Calculated properties

With r2SCAN meta-GGA, we obtain for the 12 non-hydroxyl O atoms (those within 4 Å of the defect) at interstitial H (charge +1; as a hydroxyl; nearest metals Ga at 2.3 Å, Ga at 2.6 Å, In at 2.6 Å, In at 3.0 Å and Ga at 3.0 Å) in amorphous phase of In-Ga-Zn-O with 2:3:1 cation stoichiometry (remark: not checked against measurements; a learned potential made the glass; without the cell's charged background, about 0.2 eV higher per unit of positive charge) an average initial-state O 1s core-level binding energy shift relative to the same atoms in the defect-free structure of 0.12 eV.
With r2SCAN meta-GGA, we obtain for the 20 O atoms (those within 4 Å of the defect) at an O vacancy with one H 2.6 Å away (charge -1; as H on metal; the missing O was bonded to 2 In and 1 Ga; the metals nearest to the vacant site are In at 1.4 Å, In at 1.9 Å, Ga at 2.2 Å, In at 3.4 Å and In at 3.4 Å) in amorphous InGaO_x (In/Ga = 2/1) (remark: not checked against measurements; a learned potential made the glass; metals trap two of the electrons, and in HSE06 such forms are almost never as stable as charge +1; without the cell's charged background, about 0.2 eV higher per unit of positive charge) an average initial-state O 1s core-level binding energy shift relative to the same atoms in the defect-free structure of -0.01 eV.
Calculations on the 12 O atoms (those within 4 Å of the defect) at an O vacancy (charge 0; the missing O was bonded to 2 In and 2 Zn; nearest metals Zn at 1.6 Å, In at 1.9 Å, In at 2.4 Å, Zn at 2.6 Å and Ga at 3.3 Å) in amorphous phase of In-Ga-Zn-O with 1:1:2 cation stoichiometry with r2SCAN meta-GGA (remark: not checked against measurements; a learned potential made the glass) yield an average initial-state O 1s core-level binding energy shift relative to the same atoms in the defect-free structure of 0.02 eV.
Calculations on the 108 O atoms in amorphous InGaO_x (In/Ga = 1/1) (pristine, quenched model 6) with r2SCAN meta-GGA (remark: not checked against measurements; a learned potential made the glass) yield an average initial-state chemical shift in O 1s binding energy for the 4 sites that are 3-fold coordinated by gallium, referenced to the mean over all oxygen sites of -0.17 eV, an average initial-state O 1s binding energy shift of the 27 atoms bonded to 2 In and 1 Ga, relative to the average over all O atoms of -0.11 eV, an average initial-state O 1s binding energy shift of the 16 atoms bonded to 2 In and 2 Ga, relative to the average over all O atoms of 0.28 eV, an average initial-state chemical shift in O 1s binding energy for the 8 sites that are 3-fold coordinated by indium, referenced to the mean over all oxygen sites of -0.25 eV, an average initial-state O 1s binding energy shift of the 12 atoms bonded to 3 In and 1 Ga, relative to the average over all O atoms of 0.23 eV and an average initial-state O 1s binding energy shift of the 35 atoms bonded to 1 In and 2 Ga, relative to the average over all O atoms of -0.04 eV.
With r2SCAN meta-GGA, we obtain for the 12 O atoms (those within 4 Å of the defect) at an O vacancy (charge +2; the missing O was bonded to 3 In; nearest metals In at 2.3 Å, In at 2.4 Å, In at 2.5 Å, Zn at 3.2 Å and In at 3.4 Å) in amorphous In-Ga-Zn oxide (In:Ga:Zn = 2:1:2) (remark: not checked against measurements; a learned potential made the glass; includes a lasting rearrangement of the glass; without the cell's charged background, about 0.2 eV higher per unit of positive charge) an average initial-state O 1s core-level binding energy shift relative to the same atoms in the defect-free structure of 0.35 eV.
With r2SCAN meta-GGA, we obtain for the 12 O atoms (those within 4 Å of the defect) at an O vacancy holding one H (charge -1; as H on metal; the missing O was bonded to 1 In and 2 Ga; nearest metals Ga at 1.8 Å, In at 2.1 Å, Ga at 2.4 Å, In at 3.0 Å and Ga at 3.6 Å) in amorphous InGaO_x (In/Ga = 1/2) (remark: not checked against measurements; a learned potential made the glass; it may ionize in a larger cell; metals trap two of the electrons, and in HSE06 such forms are almost never as stable as charge +1; without the cell's charged background, about 0.2 eV higher per unit of positive charge) an average initial-state O 1s core-level binding energy shift relative to the same atoms in the defect-free structure of -0.11 eV.
With r2SCAN meta-GGA, we obtain for the 9 O atoms (those within 4 Å of the defect) at an O vacancy (charge 0; the missing O was bonded to 3 In and 1 Zn; nearest metals In at 2.1 Å, Zn at 2.1 Å, In at 2.1 Å, In at 2.4 Å and In at 3.8 Å) in amorphous InZnO_x (In/Zn = 5/1) (remark: not checked against measurements; a learned potential made the glass; it may ionize in a larger cell) an average initial-state O 1s core-level binding energy shift relative to the same atoms in the defect-free structure of 0.22 eV.
With r2SCAN meta-GGA, we obtain for the 105 O atoms in amorphous phase of In-Ga-Zn-O with 10:1:1 cation stoichiometry (pristine, quenched model 5) (remark: not checked against measurements; a learned potential made the glass) an average initial-state chemical shift in O 1s binding energy for the 35 sites that are 4-fold coordinated by indium, referenced to the mean over all oxygen sites of 0.09 eV.
With r2SCAN meta-GGA, we obtain for the 13 O atoms (those within 4 Å of the defect) at an O vacancy (charge 0; the missing O was bonded to 1 Ga and 2 Zn; nearest metals Zn at 1.5 Å, Ga at 1.7 Å, Zn at 1.9 Å, Ga at 3.2 Å and In at 3.6 Å) in amorphous phase of In-Ga-Zn-O with 1:4:1 cation stoichiometry (remark: not checked against measurements; a learned potential made the glass; includes a lasting rearrangement of the glass) an average initial-state O 1s core-level binding energy shift relative to the same atoms in the defect-free structure of 0.10 eV.
Calculations on the 11 O atoms (those within 4 Å of the defect) at an O vacancy (charge +2; the missing O was bonded to 1 In, 1 Ga and 2 Zn; nearest metals Zn at 1.9 Å, Ga at 2.2 Å, In at 2.6 Å, Zn at 2.7 Å and Zn at 3.0 Å) in low-density a-InGaZnO4 (ρ = 4.75 g/cm³) with r2SCAN meta-GGA (remark: not checked against measurements; a learned potential made the glass; includes a lasting rearrangement of the glass; without the cell's charged background, about 0.2 eV higher per unit of positive charge) yield an average initial-state O 1s core-level binding energy shift relative to the same atoms in the defect-free structure of -0.10 eV.